First-principles data

Al2O3 on Al0.25Ga0.75N(0001), Al atom (bonded to 3 O at 1.78 to 1.88 Å and 1 N at 1.89 Å; 3.5 Å from the defect's centre; 0.9 Å into the amorphous Al2O3 from the interface at the N face (000-1) of Al0.25Ga0.75N) at an O vacancy (charge +2; 2.9 Å into the amorphous Al2O3 from the interface at the N face (000-1) of Al0.25Ga0.75N) in a stack by PBEsol ΔSCF on HSE06 geometries (remark: atoms' shifts narrowly missed their lab check; one small model of the interface; the glass has partly ordered; includes a wider rearrangement of the stack; atoms move off their sites; the frozen core made Al's shifts 12% off in test molecules; includes this model's interface dipole) -> core-level Al 2p binding-energy shift (relative to the mean line inside the Al0.25Ga0.75N without the defect) 2.33 eV, initial-state part of the Al 2p shift (relative to the mean line inside the Al0.25Ga0.75N without the defect) 1.90 eV, final-state (screening) part of the Al 2p shift (relative to the mean line inside the Al0.25Ga0.75N without the defect) 0.43 eV
amorphous In-Ga-Zn-O (In:Ga:Zn = 4:2:3), O atom (bonded to 1 In, 1 Ga and 1 Zn; 3.11 Å from the defect) at an O vacancy (charge 0; the missing O was bonded to 2 In and 2 Ga; nearest metals Ga at 1.5 Å, Ga at 1.9 Å, In at 2.4 Å, In at 2.5 Å and Zn at 3.5 Å) by HSE06 on r²SCAN geometries (remark: such values missed their lab check; a learned potential made the glass; it may ionize in a larger cell) -> quadrupole coupling C_Q of ¹⁷O 4.19 MHz
amorphous InGaZnO4 of low density (4.75 g/cm³), O atom (bonded to 1 In, 1 Ga and 2 Zn; 3.35 Å from the defect) at an O vacancy (charge 0; the missing O was bonded to 2 In and 1 Zn; nearest metals In at 1.8 Å, Zn at 2.2 Å, In at 2.5 Å, Ga at 3.3 Å and In at 3.6 Å) by DFT (r2SCAN) (remark: not checked against measurements; a learned potential made the glass; includes a lasting rearrangement of the glass; with the core hole its sign may differ) -> initial-state O 1s binding-energy shift (relative to its element's mean in the defect-free film) 0.39 eV, initial-state O 1s binding-energy shift (relative to the same atom without the defect) -0.15 eV
I in place of one Ti atom 5.1 Å below the Si/Ti-terminated Ti5Si3(0001) surface, I relaxes off the site by r²SCAN+rVV10 on rescaled rev-vdW-DF2 geometries (remark: the same calculation in rev-vdW-DF2 missed its lab check on pure metals; the slab may have a lower magnetic state; a whole plane shifted sideways, so it may depend on the slab's size) -> substitution energy (I taken from gaseous HI minus ½ H2, Ti returned to solid Ti) 3.85 eV
a single Rh adatom at a close-packed step of Rh(100) by transition-state theory on r²SCAN+rVV10 with PBEsol's prefactor (remark: this method missed its lab check on barriers; the program warned about an electronic state; the slab's magnetism may be an artefact) -> rate per path of hopping on the terrace (25 °C) 0.00010 s⁻¹, rate per path of hopping on the terrace (100 °C) 0.20 s⁻¹, rate per path of hopping on the terrace (250 °C) 1200 s⁻¹, rate per path of hopping on the terrace (400 °C) 140000 s⁻¹
CaCo2Si2 (space group I4/mmm, #139), grain-boundary-free, perfectly rough surfaces (p = 0), orientationally averaged by PBEsol + a Boltzmann size-effect model (remark: not checked against measurements; its bulk resistivity comes from a calculation that missed its lab check) -> thin-film resistivity at 295 K (5 nm thick) 26.5 μΩ cm, thin-film resistivity at 295 K (10 nm thick) 19.6 μΩ cm, thin-film resistivity at 295 K (20 nm thick) 15.8 μΩ cm, thin-film resistivity at 295 K (50 nm thick) 13.4 μΩ cm
methylated amorphous SiO2 with 2.8 Si-CH3/nm² and 1.4 OH/nm² (model of SiOCH), tetrakis(dimethylamido)hafnium adsorbed, simulation cell cross-section 1.45 nm² by transition-state theory on r²SCAN+rVV10 (remark: not checked against measurements; one patch of a glass that a learned potential made; the slab may have a lower form) -> Arrhenius activation energy of molecular desorption (250 °C) 1.08 eV, log10 of the prefactor of molecular desorption in s⁻¹ (250 °C) 22.2, log10 of the rate constant of molecular desorption in s⁻¹ (150 °C) 9.4, log10 of the rate constant of molecular desorption in s⁻¹ (250 °C) 11.9
4H-SiC (space group P63mc), Ge on Si's site next to a vacancy of C, 4H polytype, charge +1, spin 1/2, on the hexagonal site of Si and the quasi-cubic site of C, about Cs symmetry, nucleus: C with 4 Si at 1.85 to 1.91 Å, 3.74 Å from the atom with the most spin, mean of 2 alike by r²SCAN on HSE06 geometries -> net spin on the atom (in its Voronoi cell) 0.026 electrons
amorphous Si3N4 film surface with NH2 and NH site densities of 4.3 and 4.3 nm⁻², respectively, (cyclopentadienyl)tris(dimethylamido)hafnium adsorbed on a full inhibitor layer of trichloro(propyl)silane (bound by Si(nPr)Cl3 + H* → SiC3H7Cl2* + HCl; 2.6 per nm²), less one molecule per cell,, cell footprint 1.16 nm², gas pressure set to 10 Pa by transition-state theory on optB88-vdW//r²SCAN+rVV10 (remark: not checked against measurements; one patch of a glass that a learned potential made; the slab has a lower form; with estimated vibrations) -> log10 of the equilibrium fractional coverage by the intact molecule, ignoring reactions (250 °C) -6.6
clean 2×1-reconstructed Si(001) surface containing rebonded SB steps, reaction SiH3CH3(g) → SiH2CH3* + H* (dissociative adsorption) at two neighbouring rebonded atoms at a step's foot (bare Si and bare Si), periodic surface cell, 4.73 nm² by RPBE//r²SCAN+rVV10 (remark: r2SCAN+rVV10 missed its lab check on barriers; other bonds change too; the steps were kept buckled, though a level form with spins is lower in some methods) -> activation barrier (from the adsorbed state) 0.21 eV
otherwise H-covered Si/Ge(001)-(2×1) with 1 ML Si, reaction Cl* + H* → HCl(g) (recombinative desorption) with one atom from each of two neighbouring top atoms that aren't dimerised (SiH-Cl and SiH-H), periodic surface cell, 2.56 nm² by transition-state theory on HSE06-D3(BJ)//r²SCAN+rVV10 (remark: r2SCAN+rVV10 missed its lab check on barriers; a lower path may exist) -> log10 of the rate constant of crossing the barrier in s⁻¹ (300 °C) -5.9, log10 of the rate constant of crossing the barrier in s⁻¹ (400 °C) -3.1, log10 of the rate constant of crossing the barrier in s⁻¹ (500 °C) -1.0
hfac* → CF3C(O)CC(CF3)O* + H* on the Ru(0001) surface, hfac: hexafluoroacetylacetonate by RPBE//rev-vdW-DF2 -> activation barrier from the adsorbed reactant 0.75 eV